When Ge–H bond cleavage in the germanium cluster model Ge(GeH₃)₂(OH)-H by OH⁻ in aqueous solution (3 further explicit waters, etchant at 1 mol/L, associative path) is calculated with ωB97M-V/SMD//B3LYP-D4 (remark: this method missed its lab check; the change with temperature is unreliable; rough, as its top isn't a saddle; ωB97M-V's barriers for Ge and SiGe are far above those from measured etch rates), the ΔG‡ at 80 °C (maximum rise in G from the reactants or any prior minimum) is 109.2 kJ mol⁻¹ and the decadic logarithm of the Eyring–Polanyi rate per bond in s⁻¹ at 80 °C with etchant at 1 mol dm⁻³ is -3.3. We ran transition-state theory on optB88-vdW//r²SCAN+rVV10 on the reaction O-H* + Ta(NMe2)5 → O-Ta(NMe2)4* + HNMe2 (Ta(NMe2)5 = pentakis(dimethylamido)tantalum) at a full inhibitor layer of acetic acid (bound by AcOH + OH* → C2H3O2* + H2O; 3.4 per nm²), less one molecule per cell, on amorphous SiO₂ surface with an OH density of 4.1 nm⁻² (1.45 nm² cell, gas at 10 Pa) (remark: not checked against measurements; from a constrained structure, not a true saddle; one patch of a glass that a learned potential made; the slab has a lower form; with estimated vibrations) and found that its Arrhenius activation energy Ea with the adsorbed state as initial state, T = 250 °C is 0.15 eV, its log10 of the first-order rate constant for reaction of the adsorbed species, in s⁻¹, at 250 °C is 11.3 and its log10 of the reaction probability per impingement at T = 250 °C is -1.6. When a C atom (bonded to H, 2 C and Mg; one of 4 alike) of intact adsorbed MgCp2 on clean RuAl(110) (coverage 1.00 per nm²) is calculated with r²SCAN ΔSCF on r²SCAN+rVV10 geometries (remark: not checked against measurements; partly dissociated, with a bond stretched by over 18%; at best metastable, as a reacted form is lower), the core-level C 1s binding-energy shift (relative to C bonded to H, 2 C and Mg in gaseous MgCp2, after adding the adsorbate-free surface's work function) is -1.14 eV, the initial-state part of the C 1s shift (relative to C bonded to H, 2 C and Mg in gaseous MgCp2, after adding the adsorbate-free surface's work function) is 1.20 eV and the final-state (screening) part of the C 1s shift (relative to C bonded to H, 2 C and Mg in gaseous MgCp2, after adding the adsorbate-free surface's work function) is -2.34 eV. We ran rev-vdW-DF2 on Hf in place of one Pt atom 1.0 Å below the Si-terminated PtSi(011) surface (axes b < a < c) (remark: this method missed its lab check on pure metals) and found that its E_sub (Hf replacing Pt, solid Hf and Pt as references) is 0.73 eV and its segregation energy relative to the equivalent site 4.0 Å below the surface (negative if this site is favored) is 0.06 eV. We ran LC-ωPBE-D3(BJ)/SMD//B3LYP-D4 on Si–Ge bond oxidation in SiH₂(GeH₃)-GeH₃ (SiGe cluster model) by aqueous H₂SO₅ (3 further explicit waters, etchant at 1 mol/L, its parts already together, one-step oxidation) (remark: this method missed its lab check; the change with temperature is unreliable; ωB97M-V's barriers for Ge and SiGe are far above those from measured etch rates) and found that its base-10 logarithm of the per-bond Eyring rate in s⁻¹ at 80 °C and a pre-associated etchant concentration of 1 mol L⁻¹ is -11.3 and its base-10 logarithm of the per-bond Eyring rate in s⁻¹ at 130 °C and a pre-associated etchant concentration of 1 mol L⁻¹ is -9.4. When the reaction OH(surface) + 1/2 F2(g) → F(surface) + 1/2 O2(g) + 1/2 H2(g) on hydroxylated β-Ga₂O₃(010) slab with initial terminal and bridging OH densities of 5.8 and 5.8 nm⁻², respectively, and F in place of 2.9 OH per nm² (1.37 nm² cell) is calculated with RPBE//r²SCAN+rVV10 (remark: not checked against measurements), the mean differential reaction energy over the range from zero to this coverage is -0.82 eV. We ran ωB97M-V without VV10//ωB97X-D3(BJ) on gaseous Zr(OMe)3(SMe) (name: (methanethiolato)trimethoxozirconium) and found that its net dipole moment is 2.77 D. When the reaction In(CH3)3(g) → In(CH3)2* + CH3* (dissociative adsorption) at two atoms of one trimer (bare As and bare As) on clean GaAs(111)B(2×2) slab (1.66 nm² cell) is calculated with rev-vdW-DF2//r²SCAN+rVV10 (remark: r2SCAN+rVV10 missed its lab check on barriers), the Ea from the adsorbed state is 1.17 eV, the saddle-point energy relative to the separated reactants is 0.67 eV and the overall kinetic barrier (largest cumulative energy climb between any state and a later one) is 1.17 eV. We ran r²SCAN on a vacancy of Ga next to interstitial H in wurtzite GaN [P63mc] (in its lowest form at each charge) (remark: the spin is unsure; not checked against measurements) and found that its (0/−) CTL above the VBM is 0.87 eV, its dε(0/-1)/dP, referenced to the VBM is -4 meV/GPa and its pressure coefficient of the depth of the (0/-1) charge transition level below the conduction band edge is 39 meV/GPa. We ran ωB97M-V//ωB97X-D3(BJ) on the gas-phase dissociative ionization e⁻ + Mo(NtBu)2Me2 → Mo(NtBu)Me2⁺ + NtBu + 2 e⁻ (remark: not checked against measurements) and found that its reaction threshold energy from thermochemistry at 0 K is 11.32 eV. We ran harmonic transition-state theory on RPBE//rev-vdW-DF2 on Cl transfer from TiCpCl3* to AlI₂* to form TiCpCl2* and AlClI₂* on Al-terminated Al₃Ti(110) (remark: the program warned about an electronic state; the path may rise further; only an estimate, as no saddle converged) and found that its log₁₀(k1/s⁻¹), forward step, per site with θ = 1 for each adsorbed reactant, T = 200 °C is 7.8, its log₁₀(k1/s⁻¹), forward step, per site with θ = 1 for each adsorbed reactant, T = 300 °C is 8.5, its log₁₀(k1/s⁻¹), forward step, per site with θ = 1 for each adsorbed reactant, T = 400 °C is 9.1 and its log10(k_rev/s⁻¹) at 300 °C, per site at unit coverages is 5.7. When a C atom (bonded to 2 H, C and Zn, and to Ti of the surface; one of 2 alike) of intact adsorbed ZnEt2 on bare C54-phase TiSi₂(001) (coverage 0.64 per nm²) is calculated with r²SCAN ΔSCF on r²SCAN+rVV10 geometries (remark: not checked against measurements; the thin slab distorts; the surface is metastable, as it has a lower form), the core-level C 1s binding-energy shift (relative to C bonded to 2 H, C and Zn in gaseous ZnEt2, after adding the adsorbate-free surface's work function) is -1.64 eV, the initial-state part of the C 1s shift (relative to C bonded to 2 H, C and Zn in gaseous ZnEt2, after adding the adsorbate-free surface's work function) is 0.82 eV and the final-state (screening) part of the C 1s shift (relative to C bonded to 2 H, C and Zn in gaseous ZnEt2, after adding the adsorbate-free surface's work function) is -2.46 eV. When gaseous Mo(PhEt)(CO)3⁺ (doublet, cation of: tricarbonyl(ethylbenzene)molybdenum) is calculated with ωB97X-D3(BJ), the Mo partial atomic charge (Hirshfeld) is 0.36 e, the Hirshfeld charge on the ethylbenzene ligand is 0.54 e, the least positive Hirshfeld partial charge among the CO ligands is 0.03 e, the maximum Hirshfeld ligand charge q_max(CO) is 0.04 e, the Hirshfeld atomic spin population of molybdenum is 0.64 and the Hirshfeld spin population on the ethylbenzene ligand is 0.12. We ran rev-vdW-DF2 on adsorbed CH₃CHCH₂ on the Mo–Si-terminated t-MoSi₂(110) surface (t = tetragonal) (remark: this method missed its lab check on binding energies) and found that its G_ads (harmonic), 10 Pa, 200 °C is 0.11 eV, its G_ads (harmonic), 10 Pa, 300 °C is 0.39 eV and its G_ads (harmonic), 10 Pa, 400 °C is 0.68 eV. We ran r²SCAN on an aluminum substitutional on hafnium (Al_{Hf}) in m-hafnium(IV) oxide (charge -1) and found that its interatomic distance r(Al–O) to the 4th closest O atom is 2.07 angstrom, its bond-stretching force constant k between Al and its 4th closest O atom is -1.4 eV/Å², its interatomic distance r(Al–O) to the 5th closest O atom is 2.08 angstrom, its bond-stretching force constant k between Al and its 5th closest O atom is -1.8 eV/Å², its interatomic distance r(Al–O) to the 6th closest O atom is 2.09 angstrom and its bond-stretching force constant k between Al and its 6th closest O atom is -2.2 eV/Å². We ran LAK on r²SCAN geometries on a Zn atom (bonded to 4 O; 2.76 Å from the defect) at interstitial H (charge +1; as a hydroxyl; nearest metals In at 2.6 Å, In at 2.7 Å, Zn at 2.7 Å, Zn at 2.8 Å and Zn at 3.0 Å) in amorphous multicomponent oxide with In, Ga and Zn cations in a mole ratio of 2:1:2 (remark: such values missed their lab check; a learned potential made the glass) and found that its ⁶⁷Zn quadrupolar coupling constant C_Q is -23.4 MHz.